First-principles data

compound  system  functional  remark  isotropic hyperfine coupling constant of ⁶⁷Zn [MHz]  axial component (A∥ − A_iso)/2 of the ⁶⁷Zn hyperfine tensor [MHz]
α-Al2O3  Ga-Zn pair (Ga(Al)–Zn(Al)), charge +1, spin 1, about C1 symmetry, nucleus: Zn with 6 O at 1.92 to 2.23 Å, part of the defect, 2.23 Å from the atom with the most spin  DD-PBE0 on HSE06 geometries  HSE06, which gave the structure, may spread the hole too far; the isotropic part lacks core polarization  -63.6  -5.85